pristine (10-10) face of GaN, ordered monolayer of the phosphonic acid C11H25O4P (R-PO(OH)2 → RPO3H* + H*, R = 11-hydroxyundecyl, H* on a surface anion), 3.04 molecules per nm², 1 per cell / r²SCAN+rVV10 on rev-vdW-DF2 geometries (remark: this kind of calculation missed its lab check; such changes were mostly too negative; protons moved, so the layer isn't quite the equation's product) / Φ_coated − Φ_uncoated (step in E_vac at zero band bending): 0.70 eV
(111) face of bare iridium, ordered monolayer of the alcohol C12H26O (R-OH → RO* + ½ H2, R = dodecyl), 4.49 molecules per nm², 2 per cell / optB88-vdW on rev-vdW-DF2 geometries (remark: this kind of calculation missed its lab check; such changes were mostly too negative; noisy by about 0.05 eV) / change in work function after coating (Δφ): -1.44 eV
pristine (110) surface of rutile SnO2, ordered monolayer of the alcohol C10H5F17O (R-OH → RO* + H*, R = 1H,1H,2H,2H-perfluorodecyl, H* on a surface anion), 1.86 molecules per nm², 2 per cell / optB88-vdW on rev-vdW-DF2 geometries (remark: this kind of calculation missed its lab check; sensitive to the slab's thickness; such changes were mostly too negative) / Φ_coated − Φ_uncoated (step in E_vac at zero band bending): -0.97 eV